r2SCAN+rVV10 run on single Mn adatom on 1.5% biaxially tensile-strained Ag(111) finished: distance to the nearest Ag atom (at its lowest site) = 2.66 Å, height above the clean surface's outermost atom (at its lowest site) = 2.01 Å, Bader charge (at its lowest site) = 0.55 e, magnitude of its Hirshfeld spin moment (at its lowest site) = 5.00 μB, energy in the hcp hollow less that in the fcc hollow = 0.004 eV